Ru(0001) with no preadsorbed species, band of the Ru-C stretch of CH bonded to two C and Ru (mixed with the skeletal bend at CH bonded to two C and Ru; the lower in wavenumber of 2 such; 2 modes per cell) at the reacting site after the step RuCp2 → Ru(C5H5)* + C5H5*, cell covering 1.0 square nanometres / r²SCAN+rVV10 (remark: such values missed their lab check in r2SCAN+rVV10; the product may have lower forms) / intensity-weighted harmonic frequency ΣI_iω_i/ΣI_i: 306 cm⁻¹ / harmonic vibrational frequency upon H-to-D isotopic substitution: 283 cm⁻¹
alpha-cristobalite SiO2 (101) surface carrying 4.9 × 10¹⁴ single silanols/cm², band of the C-H stretch of CH bonded to two C and Ru (the lower in wavenumber of 2 such; 3 modes per cell) at the reacting site after the step Ru(chd)(CO)3 → Ru(chd)(CO)2* + CO (chd = 1,3-cyclohexadiene), cell covering 1.6 square nanometres / rev-vdW-DF2 (remark: such values missed their lab check in r2SCAN+rVV10; the product may have lower forms) / intensity-weighted harmonic frequency ΣI_iω_i/ΣI_i: 3041 cm⁻¹